We ran binary-encounter-Bethe (BEB) theory on Hartree-Fock orbitals with an ωB97M-V threshold on gaseous Sn(SiH3) (name: (silyl)tin) (remark: not checked against measurements) and found that its total electron-impact ionization cross section at 50 eV is 10.0 Å², its total electron-impact ionization cross section at 70 eV is 9.57 Å², its total electron-impact ionization cross section at 100 eV is 8.52 Å², its total electron-impact ionization cross section at 200 eV is 5.98 Å², its total electron-impact ionization cross section at 500 eV is 3.20 Å² and its total electron-impact ionization cross section at 1000 eV is 1.86 Å². When the reaction C2H4(g) → C2H4* (addition to dangling bonds; one C atom bonds to each site) at two neighbouring rebonded atoms at a step's foot (bare Si and bare Si) on adsorbate-free Si(001)-2×1 with SB steps in the rebonded configuration (periodic surface cell, 4.73 nm²) is calculated with r²SCAN+rVV10 (remark: a structure isn't fully relaxed; the steps were kept buckled, though a level form with spins is lower in some methods), the zero-point correction to the reaction energy (from the separated reactants to the product) is 0.11 eV. We ran r²SCAN+rVV10 on the reaction O-[C3H9Si]* + MoO2Cl2 → O-MoO2Cl* + [C3H9Si]Cl at a full inhibitor layer of (dimethylamino)trimethylsilane (bound by SiMe3(NMe2) + H* → SiC3H9* + C2H7N; 3.0 per nm²) on hydroxylated monoclinic ZrO2(-111), with 4.5 bridging OH per nm² (1.33 nm² cell) (remark: not checked against measurements) and found that its reaction energy (from the separated reactants to the adsorbed products) is -1.07 eV and its reaction energy (from the separated reactants to the separated products) is -0.83 eV. When the dissociation of star-shaped C4* into CCC* and C* on Ir(211) (star-C4: three bare carbon atoms around a fourth) is calculated with harmonic transition-state theory on RPBE//rev-vdW-DF2 (remark: the surface itself rearranges), the log10 of the forward rate constant in s⁻¹ (200 °C) is 4.5, the log10 of the forward rate constant in s⁻¹ (300 °C) is 6.1 and the log10 of the forward rate constant in s⁻¹ (400 °C) is 7.3. We ran rev-vdW-DF2//r²SCAN+rVV10 on the reaction O-[C3H9Si]* + ZnEt2 → O-ZnEt* + [C3H9Si]Et (ZnEt2 = diethylzinc) at a full inhibitor layer of (dimethylamino)trimethylsilane (bound by SiMe3(NMe2) + H* → SiC3H9* + C2H7N; 2.8 per nm²), less one molecule per cell, on amorphous SiO2 with 4.1 OH per nm² (1.45 nm² cell) (remark: not checked against measurements; one patch of a glass that a learned potential made; the slab has a lower form) and found that its transition-state energy (relative to the separated reactants) is 1.75 eV, its activation barrier (from the adsorbed state) is 2.37 eV, its reaction energy (from the separated reactants to the adsorbed products) is -0.29 eV and its reaction energy (from the separated reactants to the separated products) is 0.21 eV. We ran ωB97M-V//ωB97X-D3(BJ) on gaseous CHFBrI (name: bromofluoroiodomethane) and found that its change in the cation's energy on relaxing from the neutral's geometry (the cation is rearranged) is -0.29 eV and its change in the anion's energy on relaxing from the neutral's geometry (the anion is in loosely held pieces) is -1.25 eV. We ran ωB97M-V//r²SCAN+rVV10 on an inhibitor layer of iodoethane (bound by EtI → C2H5* + I*) on a-HfO₂ (6.7 OH/nm²) (simulation cell cross-section 1.19 nm²) (remark: r2SCAN+rVV10 missed its lab check on layers' densities and losses; one patch of a glass that a learned potential made) and found that its saturation coverage (until sites run out or further molecules gain over 0.5 eV less than the first) is 1.7 molecules per nm². We ran r²SCAN+rVV10 on B-doped wurtzite GaN with B on 4.17% of cation sites (fully relaxed, one Ga₄₆B₂N₄₈ SQS, uniform switching through the layered hexagonal (P6_3/mmc) structure) and found that its spontaneous polarization (half the charge switched along c) is 136.5 μC/cm², its mean travel of the anions relative to the cations is 1.267 Å and its effective charge of an anion over its travel is -2.97 e.